Computed values

According to hybrid DFT (HSE06), oxygen vacancy near the a-La₂O₃/a-SiO₂ interface (4.9 Å into the amorphous La2O3 from interface 1, at a site bonded to 4 La) (remark: one site in one model; the glass itself may hold the carrier; includes a wider rearrangement of the stack; not converged with the cell's size; this method missed its lab check) has a transition level above valence band of amorphous La2O3 (+1/0) of 3.91 eV, a transition level below conduction band of amorphous La2O3 (+1/0) of 0.81 eV, a transition level above valence band of amorphous SiO2 (+1/0) of 6.05 eV and a transition level below conduction band of amorphous SiO2 (+1/0) of 1.42 eV. According to hybrid DFT (HSE06), hydrogen interstitial close to the amorphous La₂O₃/amorphous HfO₂ interface (5.2 Å into the amorphous HfO2 from interface 1, bonded to 1 O at charge +1, bonded to 3 Hf at charge -1) (remark: one site in one model; one charge is only metastable; the H stays a proton, with its electrons on the stack's own atoms; this method missed its lab check) has a transition level above valence band of amorphous La2O3 (+1/0) of 4.77 eV, a transition level below conduction band of amorphous La2O3 (+1/0) of -0.05 eV, a transition level above valence band of amorphous HfO2 (+1/0) of 5.45 eV and a transition level below conduction band of amorphous HfO2 (+1/0) of 0.11 eV.